Within r2SCAN with HSE06 band edges, an oxygen interstitial in alpha-gallium orthoarsenate (in the growth environment that most promotes this defect) (remark: further charges may be stable) is found to have a ΔH<sub>f</sub> (E<sub>F</sub> = E<sub>VBM</sub> + E<sub>g</sub>/2) of 3.18 eV.

Within DFT-r2SCAN, the BLaMn<sub>2</sub>Si<sub>2</sub>(100) surface in P4/mmm (terminated by MnSi<sub>2</sub> over LaMnB and, on the other side, terminated by LaMnB over MnSi<sub>2</sub>) is found to have a γ<sub>avg</sub> of 1.65 J/m2 and an azimuthally averaged mean surface stress (tensile > 0) of 1.3 N/m.